{"formula": "CoTe", "sg": "No. 194", "xc": "r2SCAN", "bulk modulus B0 [GPa]": 81}
{"formula": "Na4CaCr3O12", "sg": "No. 206", "xc": "r2SCAN", "bulk modulus B0 [GPa]": 48}
{"formula": "rock-salt HfC", "sg": "Fm-3m", "xc": "r2SCAN+rVV10", "bulk modulus B0 [GPa]": 250, "observed": "bulk modulus 243 GPa (rock salt, single crystal, from measured single-crystal elastic constants)"}
{"formula": "KCuIr2S4", "sg": "P-3m1", "xc": "r2SCAN", "bulk modulus B0 [GPa]": 93}
{"formula": "Zr2GeSiAsTe", "sg": "No. 129", "xc": "r2SCAN", "bulk modulus B0 [GPa]": 101}
{"formula": "ScGa3N4", "sg": "No. 31", "xc": "r2SCAN", "bulk modulus B0 [GPa]": 181}
{"formula": "ZnFe2(SeO4)4", "sg": "No. 2", "xc": "r2SCAN+U", "bulk modulus B0 [GPa]": 29}
{"formula": "Fe2ZrSi", "sg": "Fm-3m", "xc": "r2SCAN", "bulk modulus B0 [GPa]": 219}
{"formula": "Sr5Ni8Co10O36", "sg": "No. 2", "xc": "r2SCAN+U", "bulk modulus B0 [GPa]": 105}
{"formula": "CsRb2", "sg": "No. 227", "xc": "r2SCAN", "bulk modulus B0 [GPa]": 2}
{"formula": "Sc3CO2", "sg": "No. 63", "xc": "r2SCAN", "bulk modulus B0 [GPa]": 169}
{"formula": "Bi2ZnO5", "sg": "No. 61", "xc": "r2SCAN", "bulk modulus B0 [GPa]": 107}
{"formula": "Fe11Ti(PO4)8", "sg": "No. 2", "xc": "r2SCAN+U", "bulk modulus B0 [GPa]": 100}
{"formula": "Co3Ni4ZnGa4", "sg": "P4/mmm", "xc": "r2SCAN", "bulk modulus B0 [GPa]": 174}
{"formula": "KBa2BiI2", "sg": "R-3m", "xc": "r2SCAN+rVV10", "bulk modulus B0 [GPa]": 18}
{"formula": "HfTiCN", "sg": "No. 166", "xc": "PBEsol", "bulk modulus B0 [GPa]": 266}
{"formula": "RaMg2Sb2", "sg": "No. 164", "xc": "r2SCAN", "bulk modulus B0 [GPa]": 38}
{"formula": "Ni3Pt7B", "sg": "Cmcm", "xc": "r2SCAN", "bulk modulus B0 [GPa]": 223}
{"formula": "CsSc3Os2Sn", "sg": "No. 139", "xc": "r2SCAN", "bulk modulus B0 [GPa]": 35}
{"formula": "CaFeO2", "sg": "No. 166", "xc": "r2SCAN", "bulk modulus B0 [GPa]": 149}
{"formula": "KHf6N8", "sg": "No. 164", "xc": "r2SCAN+rVV10", "bulk modulus B0 [GPa]": 112}
{"formula": "Sr2CrWO6", "sg": "No. 87", "xc": "r2SCAN", "bulk modulus B0 [GPa]": 183}
{"formula": "Mn13(As3O6)4(OH)14", "sg": "No. 2", "xc": "r2SCAN+U+rVV10", "bulk modulus B0 [GPa]": 26}
{"formula": "TaNb38O40", "sg": "P1", "xc": "r2SCAN", "bulk modulus B0 [GPa]": 258}
{"formula": "GeS2", "sg": "No. 122", "xc": "r2SCAN", "bulk modulus B0 [GPa]": 24, "observed": "GeS2 (amorphous): bulk modulus 13.5 GPa"}
{"formula": "CuAsTe", "sg": "No. 198", "xc": "r2SCAN", "bulk modulus B0 [GPa]": 74}
{"formula": "Bi4Ru6O19", "sg": "No. 1", "xc": "r2SCAN", "bulk modulus B0 [GPa]": 81}
{"formula": "MgCdZn2Se4", "sg": "I-4", "xc": "r2SCAN", "bulk modulus B0 [GPa]": 57}
{"formula": "Zr3TiO", "sg": "No. 221", "xc": "r2SCAN", "bulk modulus B0 [GPa]": 139}
{"formula": "SrCa6Ir", "sg": "No. 15", "xc": "r2SCAN", "bulk modulus B0 [GPa]": 16}
{"formula": "trechmannite (AgAsS2)", "xc": "r2SCAN+rVV10", "bulk modulus B0 [GPa]": 38}
{"formula": "PdCrO2", "sg": "R-3m", "xc": "r2SCAN", "bulk modulus B0 [GPa]": 190}